DFT results

Mg3CdTe4 (P-43m, No. 215), As replacing Mg, an ordered alloy, in the growth that favours it most, with chemical potentials relative to the elements of 0 eV for As and -1.96 eV for Mg by r2SCAN+rVV10 with HSE06 band edges (remark: an unsure finite-size correction; not checked against measurements) => formation energy in the -3 charge state with the Fermi level at the valence band maximum 9.56 eV
silicon carbodiimide nitride (Aea2, No. 41), Sc replacing C, with chemical potentials relative to the elements of -4.75 eV for Sc and 0 eV for C by r2SCAN with HSE06 band edges (remark: the host itself is unstable; the chemical potentials are unsure; not converged with the cell's size; not checked against measurements) => formation energy in the +2 charge state with the Fermi level at the valence band maximum 2.05 eV, formation energy in the +1 charge state with the Fermi level at the valence band maximum 3.65 eV, formation energy in the 0 charge state with the Fermi level at the valence band maximum 5.31 eV, formation energy in the -1 charge state with the Fermi level at the valence band maximum 8.22 eV, formation energy in the -2 charge state with the Fermi level at the valence band maximum 12.69 eV, formation energy with the Fermi level at midgap 5.31 eV
rhombohedral bismuth(III) selenide, Sb replacing Se, on the 6c site with 3 Bi neighbours at a mean 2.85 Å, in the growth that favours it most, with chemical potentials relative to the elements of 0 eV for Sb and -0.71 eV for Se by r2SCAN+rVV10 with HSE06 band edges (remark: not checked against measurements) => formation energy in the +4 charge state with the Fermi level at the valence band maximum 0.08 eV, formation energy in the +3 charge state with the Fermi level at the valence band maximum 0.34 eV, formation energy in the +2 charge state with the Fermi level at the valence band maximum 0.48 eV, formation energy in the +1 charge state with the Fermi level at the valence band maximum 0.67 eV, formation energy in the 0 charge state with the Fermi level at the valence band maximum 0.97 eV, formation energy in the -1 charge state with the Fermi level at the valence band maximum 1.06 eV
cubic scandia, Au interstitial, in the growth that favours it most, with chemical potentials relative to the elements of 0 eV for Au by r2SCAN with HSE06 band edges (remark: a lower state may be missing; not checked against measurements) => formation energy in the +2 charge state with the Fermi level at the valence band maximum 1.20 eV, formation energy in the +1 charge state with the Fermi level at the valence band maximum 2.82 eV, formation energy in the 0 charge state with the Fermi level at the valence band maximum 6.94 eV, formation energy in the -1 charge state with the Fermi level at the valence band maximum 10.34 eV, formation energy with the Fermi level at midgap 5.67 eV
CdI2-type hafnium disulphide, Ir replacing Hf, in the growth that favours it most, with chemical potentials relative to the elements of -0.39 eV for Ir and -4.21 eV for Hf by r2SCAN+rVV10 with HSE06 band edges (remark: the defect may not keep this charge in a larger cell; not checked against measurements) => formation energy in the +1 charge state with the Fermi level at the valence band maximum 1.74 eV
Zn4SeS3 (P-43m, No. 215), Ta replacing Zn, an ordered alloy, in the growth that favours it most, with chemical potentials relative to the elements of -0.25 eV for Ta and -0.12 eV for Zn by r2SCAN with HSE06 band edges (remark: not checked against measurements) => formation energy in the +2 charge state with the Fermi level at the valence band maximum -0.45 eV, formation energy in the +1 charge state with the Fermi level at the valence band maximum 0.71 eV, formation energy in the 0 charge state with the Fermi level at the valence band maximum 3.47 eV, formation energy in the -1 charge state with the Fermi level at the valence band maximum 6.28 eV, formation energy in the -2 charge state with the Fermi level at the valence band maximum 9.70 eV, formation energy with the Fermi level at midgap 2.23 eV
B3 aluminum antimonide, Ag replacing Al, in the growth that favours it most, with chemical potentials relative to the elements of 0 eV for Ag and -0.48 eV for Al by r2SCAN+rVV10 with HSE06 band edges (remark: not checked against measurements) => formation energy in the 0 charge state with the Fermi level at the valence band maximum 1.88 eV, formation energy in the -1 charge state with the Fermi level at the valence band maximum 2.40 eV, formation energy in the -2 charge state with the Fermi level at the valence band maximum 3.08 eV, formation energy with the Fermi level at midgap 1.32 eV
MgAl2O4 spinel (Fd-3m), Ag on Mg's site, in the growth that favours it most, with chemical potentials relative to the elements of 0 eV for Ag and -5.14 eV for Mg by r2SCAN with HSE06 band edges (remark: not checked against measurements) => formation energy in the +2 charge state with the Fermi level at the valence band maximum -0.11 eV, formation energy in the +1 charge state with the Fermi level at the valence band maximum 0.74 eV, formation energy in the 0 charge state with the Fermi level at the valence band maximum 2.40 eV, formation energy in the -1 charge state with the Fermi level at the valence band maximum 5.31 eV, formation energy with the Fermi level at midgap 1.71 eV
zinc-blende cadmium sulphide, Pb replacing Cd, in the growth that favours it most, with chemical potentials relative to the elements of -1.32 eV for Pb and -1.61 eV for Cd by r2SCAN with HSE06 band edges (remark: not checked against measurements) => formation energy in the +2 charge state with the Fermi level at the valence band maximum -0.53 eV, formation energy in the +1 charge state with the Fermi level at the valence band maximum -0.12 eV, formation energy in the 0 charge state with the Fermi level at the valence band maximum 0.80 eV, formation energy with the Fermi level at midgap 0.80 eV
zinc-blende ZnS (F-43m), Si on S's site, in the growth that favours it most, with chemical potentials relative to the elements of 0 eV for Si and -1.97 eV for S by r2SCAN with HSE06 band edges (remark: an unsure finite-size correction; not checked against measurements) => formation energy in the +4 charge state with the Fermi level at the valence band maximum 0.16 eV, formation energy in the +3 charge state with the Fermi level at the valence band maximum 0.73 eV
cubic lanthana (Ia-3, No. 206), Pd interstitial, in the growth that favours it most, with chemical potentials relative to the elements of 0 eV for Pd by r2SCAN with HSE06 band edges (remark: a lower state may be missing; not checked against measurements) => formation energy in the +3 charge state with the Fermi level at the valence band maximum -2.99 eV, formation energy in the +2 charge state with the Fermi level at the valence band maximum -1.90 eV, formation energy in the +1 charge state with the Fermi level at the valence band maximum 0.16 eV, formation energy in the 0 charge state with the Fermi level at the valence band maximum 2.21 eV, formation energy in the -1 charge state with the Fermi level at the valence band maximum 6.73 eV, formation energy in the -3 charge state with the Fermi level at the valence band maximum 15.14 eV
galena (PbS) (Fm-3m), interstitial Cu, in the growth that favours it most, with chemical potentials relative to the elements of 0 eV for Cu by r2SCAN+rVV10 with HSE06 band edges + a hydrogenic model with r2SCAN's band mass (remark: a lower state may be missing; not checked against measurements) => formation energy in the 0 charge state with the Fermi level at the valence band maximum 1.37 eV
MgZn3Se4 (P-43m, No. 215), C replacing Zn, an ordered alloy, in the growth that favours it most, with chemical potentials relative to the elements of 0 eV for C and -1.67 eV for Zn by r2SCAN with HSE06 band edges (remark: not checked against measurements) => formation energy in the +2 charge state with the Fermi level at the valence band maximum 2.93 eV, formation energy in the +1 charge state with the Fermi level at the valence band maximum 3.75 eV, formation energy in the 0 charge state with the Fermi level at the valence band maximum 5.13 eV, formation energy in the -1 charge state with the Fermi level at the valence band maximum 7.00 eV, formation energy in the -2 charge state with the Fermi level at the valence band maximum 9.44 eV, formation energy in the -3 charge state with the Fermi level at the valence band maximum 12.04 eV
GaAl3P4 (P-43m), interstitial Ni, an ordered alloy, in the growth that favours it most, with chemical potentials relative to the elements of -0.47 eV for Ni by r2SCAN with HSE06 band edges (remark: a lower state may be missing; the defect may not keep this charge in a larger cell; not checked against measurements) => formation energy in the -1 charge state with the Fermi level at the valence band maximum 4.23 eV
MgZnSe2 (P-4m2, No. 115), Te replacing Se, an ordered alloy, in the growth that favours it most, with chemical potentials relative to the elements of 0 eV for Te and -0.59 eV for Se by r2SCAN+rVV10 with HSE06 band edges (remark: not checked against measurements) => formation energy in the +2 charge state with the Fermi level at the valence band maximum 0.39 eV, formation energy in the 0 charge state with the Fermi level at the valence band maximum 0.28 eV, formation energy with the Fermi level at midgap 0.28 eV
ferroelectric LiTaO3 (R3c), P on O's site, in the growth that favours it most, with chemical potentials relative to the elements of -0.2 eV for P and -3.63 eV for O by r2SCAN with HSE06 band edges (remark: not checked against measurements) => formation energy in the +1 charge state with the Fermi level at the valence band maximum 0.29 eV
cubic dysprosia, N replacing O, with chemical potentials relative to the elements of 0 eV for N and 0 eV for O by r2SCAN with HSE06 band edges (remark: an unsure finite-size correction; the guest's 4f shell is frozen; not checked against measurements) => formation energy in the +5 charge state with the Fermi level at the valence band maximum 0.32 eV, formation energy in the +4 charge state with the Fermi level at the valence band maximum 0.09 eV
rhombohedral Bi2Te3 (R-3m), interstitial Na, in the growth that favours it most, with chemical potentials relative to the elements of -1.67 eV for Na by r2SCAN+rVV10 with HSE06 band edges (remark: a lower state may be missing; not checked against measurements) => formation energy in the +1 charge state with the Fermi level at the valence band maximum -0.03 eV, formation energy with the Fermi level at midgap 0.39 eV
YAG (Y3Al5O12) (Ia-3d), interstitial Pd, with the pure elements as reservoirs by HSE06 (remark: a lower state may be missing; a hybrid suits this metal reservoir poorly; not checked against measurements) => formation energy in the 0 charge state with the Fermi level at the valence band maximum 5.86 eV
MgZnO2 (Pmc21), Pt on Zn's site, an ordered alloy, in the growth that favours it most, with chemical potentials relative to the elements of 0 eV for Pt and -2.13 eV for Zn by r2SCAN with HSE06 band edges (remark: the host itself is unstable; the chemical potentials are unsure; an unsure finite-size correction; not checked against measurements) => formation energy in the +3 charge state with the Fermi level at the valence band maximum 0.00 eV, formation energy in the +2 charge state with the Fermi level at the valence band maximum -0.34 eV
InAl3P4 (P-43m), Au on Al's site, an ordered alloy, in the growth that favours it most, with chemical potentials relative to the elements of -0.06 eV for Au and -1.24 eV for Al by r2SCAN with HSE06 band edges (remark: not checked against measurements) => formation energy in the +2 charge state with the Fermi level at the valence band maximum 1.38 eV, formation energy in the +1 charge state with the Fermi level at the valence band maximum 1.46 eV, formation energy in the 0 charge state with the Fermi level at the valence band maximum 1.89 eV, formation energy in the -1 charge state with the Fermi level at the valence band maximum 2.92 eV, formation energy in the -2 charge state with the Fermi level at the valence band maximum 4.45 eV, formation energy with the Fermi level at midgap 1.71 eV
zircon-type ZrSiO4, Al interstitial, in the growth that favours it most, with chemical potentials relative to the elements of -1.3 eV for Al by r2SCAN with HSE06 band edges (remark: a lower state may be missing; not checked against measurements) => formation energy in the +2 charge state with the Fermi level at the valence band maximum -3.44 eV, formation energy in the +1 charge state with the Fermi level at the valence band maximum 1.06 eV, formation energy in the 0 charge state with the Fermi level at the valence band maximum 6.64 eV
zircon-type hafnium orthosilicate, Se replacing O, in the growth that favours it most, with chemical potentials relative to the elements of 0 eV for Se and -3.5 eV for O by r2SCAN with HSE06 band edges (remark: an unsure finite-size correction; not checked against measurements) => formation energy in the +6 charge state with the Fermi level at the valence band maximum -6.03 eV, formation energy in the +5 charge state with the Fermi level at the valence band maximum -4.86 eV, formation energy in the +4 charge state with the Fermi level at the valence band maximum -3.52 eV
zinc-blende ZnSe, Mo replacing Zn, in the growth that favours it most, with chemical potentials relative to the elements of 0 eV for Mo and -0.58 eV for Zn by r2SCAN with HSE06 band edges (remark: not checked against measurements) => formation energy in the +2 charge state with the Fermi level at the valence band maximum 0.32 eV, formation energy in the +1 charge state with the Fermi level at the valence band maximum 1.23 eV, formation energy in the -1 charge state with the Fermi level at the valence band maximum 6.00 eV